DFT results

formula  space group  theory  phonon-limited resistivity at 77 K from the Ziman formula (r2SCAN, including any spin-orbit correction) [micro-ohm cm]
Sr₅Al₅Sn  P6̄m2  the Boltzmann equation for a metal (r2SCAN, scaled by Ziman's formula, with PBEsol's spin-orbit correction)  9.55